Sc5Ni2Bi (I4/mcm, no. 140) by r²SCAN -> V/N 21 Å^3/atom